We ran DFT (PBEsol) on Mo2 N1 Zn1 [#194] and found that its density is 9.04 g/cm³, its energy above competing phases is 146 meV/atom and its states at Fermi level is 0.61 per eV per atom. We ran r2SCAN+rVV10 on Sb1 Sc3 Te3 [#214] and found that its density is 5.34 g/cm³, its energy above competing phases is 8 meV/atom, its cohesive energy is 4.62 eV/atom and its states at Fermi level is 0.06 per eV per atom. When CaB4O7 [Pmn21] is calculated with DFT (r2SCAN), the density is 3.35 g/cm³, the energy above competing phases is 6 meV/atom and the cohesive energy is 6.69 eV/atom. We ran DFT (r2SCAN) on lutetium pyrosilicate [#92] and found that its density is 6.70 g/cm³, its energy above competing phases is 9 meV/atom and its cohesive energy is 6.92 eV/atom. When Lu2Si2O7 (thortveitite type, monoclinic, C2/m) is measured, the density is 6.23 g/cm³. We ran DFT (r2SCAN) on CuGe4Te4 [P-43m] and found that its density is 6.30 g/cm³, its energy above competing phases is 217 meV/atom, its cohesive energy is 3.03 eV/atom and its states at Fermi level is 0.59 per eV per atom. When Ca1 S10 Sc8 Si1 [#1] is calculated with DFT (r2SCAN), the density is 3.04 g/cm³, the energy above competing phases is 44 meV/atom, the cohesive energy is 5.50 eV/atom and the states at Fermi level is 0.26 per eV per atom. We ran DFT (r2SCAN) on Cu2 Ge5 Ni13 [#83] and found that its density is 9.32 g/cm³, its energy above competing phases is 16 meV/atom, its cohesive energy is 4.59 eV/atom and its states at Fermi level is 0.34 per eV per atom. When CaPt10Cu18Zn3 [P4/mmm] is calculated with DFT (r2SCAN), the density is 12.97 g/cm³, the energy above competing phases is 102 meV/atom, the cohesive energy is 4.39 eV/atom and the states at Fermi level is 0.34 per eV per atom. When Al3 Fe1 Mo2 [#166] is calculated with DFT (r2SCAN), the density is 6.52 g/cm³, the energy above competing phases is 93 meV/atom, the cohesive energy is 4.66 eV/atom and the states at Fermi level is 0.57 per eV per atom. When Hf5 Ni21 Pt5 Te10 [#79] is calculated with DFT (r2SCAN), the density is 10.12 g/cm³, the energy above competing phases is 14 meV/atom, the cohesive energy is 4.88 eV/atom and the states at Fermi level is 0.40 per eV per atom. We ran DFT (r2SCAN) on NiZn6Al6Ge4P12 [I-43m] and found that its density is 3.65 g/cm³, its energy above competing phases is 200 meV/atom and its cohesive energy is 3.40 eV/atom. When Cl8 Cs1 K3 Sn2 [#1] is calculated with r2SCAN+rVV10, the density is 3.03 g/cm³ and the energy above competing phases is 13 meV/atom. When Na2CuN [P-3m1] is calculated with DFT (r2SCAN), the density is 3.29 g/cm³, the energy above competing phases is 21 meV/atom and the cohesive energy is 2.74 eV/atom. When Mo1 Se1 Te1 [#164] is calculated with r2SCAN+D4, the density is 7.20 g/cm³ and the energy above competing phases is 29 meV/atom. When N2 Y1 Zr1 [#166] is calculated with DFT (PBEsol), the density is 6.70 g/cm³, the energy above competing phases is 24 meV/atom and the states at Fermi level is 0.20 per eV per atom. When Ca6 Li16 Pd7 [#225] is calculated with DFT (r2SCAN), the density is 3.33 g/cm³, the energy above competing phases is 30 meV/atom, the cohesive energy is 2.61 eV/atom and the states at Fermi level is 0.28 per eV per atom. When RbKBa5Nb8O26 [P4/mmm] is calculated with DFT (r2SCAN), the density is 5.08 g/cm³, the energy above competing phases is 37 meV/atom and the cohesive energy is 6.37 eV/atom. We ran r2SCAN+rVV10 on CsMgTeF [P-42m] and found that its density is 3.85 g/cm³, its energy above competing phases is 228 meV/atom and its cohesive energy is 3.53 eV/atom. We ran DFT (r2SCAN) on Al1 Li1 N2 Sr1 [#14] and found that its density is 3.89 g/cm³, its energy above competing phases is 40 meV/atom and its cohesive energy is 4.39 eV/atom. We ran r2SCAN+rVV10 on Au2 Ca6 Cs2 Sb3 Sn1 [#99] and found that its density is 5.03 g/cm³, its cohesive energy is 3.38 eV/atom and its states at Fermi level is 0.09 per eV per atom. We ran DFT (PBEsol) on Ge2 Na1 Nb2 O1 Zr2 [#129] and found that its density is 6.50 g/cm³, its energy above competing phases is 125 meV/atom and its states at Fermi level is 0.42 per eV per atom. When Np1 O4 Th1 [#227] is calculated with DFT (r2SCAN), the density is 10.53 g/cm³, the energy above competing phases is 14 meV/atom and the cohesive energy is 7.54 eV/atom. We ran DFT (r2SCAN) on Ir3 Sn1 Te5 [#10] and found that its density is 10.36 g/cm³, its energy above competing phases is 12 meV/atom, its cohesive energy is 4.35 eV/atom and its states at Fermi level is 0.40 per eV per atom. When Ba1 C6 Sc6 Zr3 [#12] is calculated with DFT (r2SCAN), the density is 3.49 g/cm³, the energy above competing phases is 90 meV/atom, the cohesive energy is 6.17 eV/atom and the states at Fermi level is 0.36 per eV per atom.